First-principles data

KCuTiSe3 in Cmcm
functional: HSE06
theoretical Eg: 0.28 eV

Au₃CsS₂ in R-3m
functional: DD-RSH-CAM with spin-orbit coupling
theoretical Eg: 3.29 eV

Pb(OH)4 in Fdd2, compare: mixture
functional: LDA against the same mixture
LDA energy relative to the mixture of competing phases: 34 meV per atom

F₄PbYb in I4₁/amd
functional: HSE06
E_form: -3.15 eV/atom